Simulation summary

Formula  Space group  Case  Method  Remark  ¹⁷O A-tensor eigenvalue of smallest magnitude [MHz]  Principal component of A(¹⁷O) with the second-largest magnitude [MHz]  ¹⁷O HFC principal value A_ii (greatest in magnitude) [MHz]  Core-polarization contribution to the ¹⁷O isotropic hyperfine coupling constant [MHz]
HfZrO4  Pc  Al on Zr's site, polar orthorhombic phase, Hf and Zr in alternate (001) planes, charge 0, spin 1/2, about C1 symmetry, nucleus: O with 1 Al at 1.97 Å, 1 Hf at 2.35 Å and 1 Zr at 2.47 Å, with the most spin  HSE06  a lower, rearranged state exists  73.0  73.3  -299  106
alpha-quartz O2Si  -  O-site F next to O-site F, charge +1, spin 1/2, about C1 symmetry, nucleus: O with 2 Si at 1.60 to 1.63 Å, 1.6 Å from the atom with the most spin  HSE06  this charge is never the stable one  -42.8  -43.4  -58.0  2.84
bixbyite In2O3  Ia-3, no. 206  O-site N next to In-site Si, charge +3, spin 1/2, on the In site with 6 O at a mean 2.19 Å, about C1 symmetry, nucleus: O with 1 Si at 1.82 Å and 3 In at 2.20 to 2.33 Å, 2.7 Å from the atom with the most spin  HSE06  -  -6.46  -6.54  -19.6  3.36
α-Al2O3  R-3c  interstitial O, charge +1, spin 1/2, about C1 symmetry, nucleus: O with 4 Al at 1.88 to 1.94 Å, 2.3 Å from the atom with the most spin  HSE06  -  -0.65  -0.67  -19.7  4.85